First-principles data

crystal & symmetry & method & birefringence Δn & refraction index & measured \\
\hline
Ba$_4$Zr$_3$TiO$_{12}$ & I4mm & HSE06, of the electrons alone, at long wavelengths & 0.012 & 2.110 & - \\
kutnohorite CaMn(CO$_3$)$_2$ & - & HSE06, on the structure from r2SCAN+U, of the electrons alone, at long wavelengths & 0.189 & 1.666 & size of the birefringence = 0.19 (kutnahorite, at 589 nm), refractive index = 1.54 (kutnahorite, at 589 nm, along c) \\
ZnTiMoO6 & P-421m & r2SCANh, of the electrons alone, at long wavelengths & 0.103 & 2.414 & - \\
BAsO3 & Pna21 & r2SCAN, of the electrons alone, at long wavelengths & 0.173 & 1.632 & - \\
Si$_2$BAsO$_8$ & P-4 & r2SCAN, of the electrons alone, at long wavelengths & 0.021 & 1.600 & - \\
La$_2$GaN$_3$ & C2/c & r2SCANh, of the electrons alone, at long wavelengths & 0.144 & 2.674 & - \\
delafossite CuScO2 & R-3m & r2SCAN+U, of the electrons alone, at long wavelengths & 0.142 & 2.240 & - \\
Rb$_5$CuAs$_2$ & P6$_3$/mmc & r2SCAN, of the electrons alone, at long wavelengths & 0.428 & 2.387 & - \\
Li$_2$TiS$_3$ & C2/c & r2SCAN, of the electrons alone, at long wavelengths & 0.671 & 3.010 & - \\
Tl$_5$TiF$_9$ & Pmc2$_1$ & r2SCAN, of the electrons alone, at long wavelengths & 0.018 & 1.841 & - \\
La$_2$YGa$_3$O$_9$ & P3c1 & r2SCAN, of the electrons alone, at long wavelengths & 0.062 & 2.124 & - \\
Fe2TiO5 & Cmc21 & HSE06, on the structure from r2SCAN+U, of the electrons alone, at long wavelengths & 0.069 & 2.271 & Fe2TiO5 (pseudobrookite, Cmcm): refractive index = 2.39 (at 589 nm) \\
BaCa3Sc2Ta2O12 & Pn-3 & r2SCAN, of the electrons alone, at long wavelengths & 0.000 & 2.093 & - \\
MgSi$_2$O$_5$ & Cmme & r2SCAN, of the electrons alone, at long wavelengths & 0.033 & 1.480 & - \\
Ca$_2$Nb$_2$O$_7$ & Pna2$_1$ & r2SCAN, of the electrons alone, at long wavelengths & 0.077 & 2.163 & Ca2Nb2O7 (phase not stated): refractive index = 2.17 (single crystal, greatest principal value) \\
Li$_2$O & Fm-3m & r2SCAN, of the electrons alone, at long wavelengths & 0.000 & 1.654 & refractive index = 1.644 (antifluorite (C1), at 589 nm) \\